Simulation summary

Within PBE, aluminium niobate (P-4m2) (under 10 GPa) (remark: doubtful) is found to have a hole mass (harmonic mean over directions) of 1.068 m_e.
Ta2Al2Pb3BaO12 (I4mm) was studied in PW91 (remark: doubtful), where its hole mass (harmonic mean over directions) equals 0.931 m_e.